Calculations on Mo at the Σ3(111)[1-10] coherent twin boundary in fcc Cu (substituting for Cu, 3.01 solute atoms per nm²) with DFT-r2SCAN (remark: the solute's site lies off the boundary plane) yield a shortest Mo-Cu distance of 2.53 Å, a Bader charge of the Mo solute of 0.53 e and an expansion normal to the boundary, relative to the clean one of 0.10 Å.